Simulation summary

Formula & Case & Theory & Remark & EB(Si 2p3/2) (adsorbate-free surface E_vac = 0, calibrated to one experimental line) [eV] & Si 2p3/2 binding energy shift relative to the substrate peak [eV] \\
\hline
hydrogen-passivated Si0.5Ge0.5(100)-2×1 surface (one H on each dimer atom) & Si atom (in C4H12NSi; bonded to 2 H and N, and to Si of the surface) of the adsorbed product of the step Si-H* + SiH2(NEt2)2 → Si-SiH2(NEt2)* + HNEt2, coverage 0.82 × 10¹⁴ cm⁻² & PBEsol ΔSCF on r2SCAN+rVV10 geometries & its lab check passed, but had no case like this; one random arrangement of the alloy; the product may have lower forms & 104.86 & 0.78 \\
Si(100)-(2×1), with one H on each dimer atom & surface Si atom (bonded to 4 Si, and to Co of the adsorbate; 1.3 Å below the adsorbate-free surface's top heavy atom) beside the adsorbed product of the step Si-H* + CoCp(CO)2 → Si-Co(CO)2* + CpH, coverage 0.85 per nm² & HSE06 ΔSCF on r2SCAN+rVV10 geometries & its lab check passed, but had no case like this; the product may have lower forms & 103.92 & 0.01 \\
(101) surface of α-cristobalite SiO2 with a single-silanol density of 4.9 nm⁻² & Si atom (in C4H12NO3Si; bonded to 2 H and N, and to O of the surface) of the adsorbed product of the step O-SiH2(NEt2)* + O3 → O-SiH2(NEtCHMe-OOOH)* (earlier: SiH2(NEt2)2 binds at O-H and loses NEt2 as HNEt2), coverage 0.61 × 10¹⁴ cm⁻² & HSE06 ΔSCF on r2SCAN+rVV10 geometries & its lab check passed, but had no case like this; the product may have lower forms & 107.28 & -1.41 \\
clean β-Si3N4(0001) surface & surface Si atom (bonded to 3 N, and to O of the adsorbate; 0.2 Å below the adsorbate-free surface's top heavy atom) beside intact adsorbed HCOOH, coverage 0.67 × 10¹⁴ cm⁻² & HSE06 ΔSCF on r2SCAN+rVV10 geometries & its lab check passed, but had no case like this; the surface is metastable, as it has a lower form; at best metastable, as a reacted form is lower & 106.61 & -0.21 \\